Simulation summary

* Cu replacing Sc at the coincidence heterointerface of Al3Sc(111) and the N-terminated (111) face of TiN, on the highest-compression Sc site, 1 solute per 0.87 nm², 1:4 surface-cell ratio, 0° in-plane rotation, TiN under -3.4% and -3.4% strain: r2SCAN (remark: not checked against measurements; an idealized interface, with no sites tried inside the TiN) energy of the segregated solute minus that of the solute on a substitutional site in bulk Al3Sc -0.40 eV
* amorphous oxide of Ga and Zn in the atomic ratio 1:1, O atom (bonded to 2 Ga and 1 Zn at 1.83 to 1.98 Å) (the higher in coupling of 2 such), pristine structure from quench run 1: HSE06 on r2SCAN geometries (remark: such values missed their lab check; a learned potential made the glass) ¹⁷O NMR quadrupolar coupling parameter C_Q 5.95 MHz